1. pristine (100) surface of TiN, reaction Ru(EtCp)(NC4H4) → C11H12NRu* + H* (by C-H scission, on the surface's metal atoms; Ru(EtCp)(NC4H4) = (ethylcyclopentadienyl)(pyrrolyl)ruthenium) at a full inhibitor layer of aniline (bound by aniline → C6H6N* + ½ H2; 4.5 per nm²), less one molecule per cell,, surface cell area 1.78 nm²: r2SCAN+rVV10 (remark: not checked against measurements) ETS relative to the separated reactants 0.49 eV, activation barrier from the adsorbed state 1.11 eV, ETS(inhibited) − ETS(uninhibited), each at its best site 1.01 eV
2. a-HfO2 (6.7 OH/nm²), reaction O-H* + ZrCl4 → O-ZrCl3* + HCl at a full inhibitor layer of (dimethylamino)trimethylsilane (bound by SiMe3(NMe2) + H* → SiC3H9* + C2H7N; 2.5 per nm²), surface cell area 1.19 nm²: rev-vdW-DF2//r2SCAN+rVV10 (remark: not checked against measurements; one patch of a glass that a learned potential made) ETS relative to the separated reactants 0.03 eV, activation barrier from the adsorbed state 0.81 eV, ETS(inhibited) − ETS(uninhibited), each at its best site 1.35 eV, final-state energy with products adsorbed, relative to reactants at infinite separation -0.23 eV, ΔE, separated reactants → separated products -0.07 eV
3. clean W(110) surface, reaction Mo(C6H6)2 → C12H11Mo* + H* (by C-H scission) at a full inhibitor layer of butanethiol (bound by BuSH → C4H9S* + ½ H2; 6.1 per nm²), surface cell area 1.48 nm²: optB88-vdW//r2SCAN+rVV10 (remark: not checked against measurements; a structure isn't fully relaxed; from a constrained structure, not a true saddle; the inhibitors move aside, over an unknown barrier) ETS relative to the separated reactants 6.27 eV, ETS(inhibited) − ETS(uninhibited), each at its best site 9.13 eV
4. clean Ru(0001) surface, reaction [C8H18O3P]H* + Ru(EtCp)2 → [C8H18O3P]Ru(EtCp)* + EtCpH (Ru(EtCp)2 = bis(ethylcyclopentadienyl)ruthenium) at a full inhibitor layer of octylphosphonic acid (bound by OctPO3H2 → PC8H18O3* + ½ H2; 5.7 per nm²), surface cell area 1.57 nm²: r2SCAN+rVV10 (remark: not checked against measurements; a lower path may exist; an inhibitor lifts off the surface, over an unknown barrier; from a constrained structure, not a true saddle) ETS relative to the separated reactants 11.12 eV, activation barrier from the adsorbed state 11.58 eV
5. clean Cu(111) surface, reaction Si(NCO)4 → Si(NCO)3* + NCO* at a full inhibitor layer of aniline (bound by aniline → C6H6N* + ½ H2; 5.4 per nm²), surface cell area 1.48 nm²: rev-vdW-DF2//r2SCAN+rVV10 (remark: not checked against measurements; a surface atom is drawn up, over an unknown barrier; from a constrained structure, not a true saddle; its electronic state is in doubt) ETS relative to the separated reactants 2.88 eV, activation barrier from the adsorbed state 3.26 eV, ETS(inhibited) − ETS(uninhibited), each at its best site 2.29 eV
6. dehydrated a-SiO2 (1.4 free OH nm⁻², strained and exposed Si), reaction [C2H6N]* + Ru(EtCp)2 → EtCp* + [C2H6N]Ru(EtCp) (Ru(EtCp)2 = bis(ethylcyclopentadienyl)ruthenium) at a full inhibitor layer of (dimethylamino)trimethylsilane (bound by SiMe3(NMe2) → SiC3H9* + C2H6N*; 0.7 per nm²), surface cell area 1.45 nm²: optB88-vdW//r2SCAN+rVV10 (remark: not checked against measurements; a higher saddle may lie on the way; from a constrained structure, not a true saddle; one patch of a glass that a learned potential made; the slab has a lower form) ETS relative to the separated reactants 2.95 eV, activation barrier from the adsorbed state 4.30 eV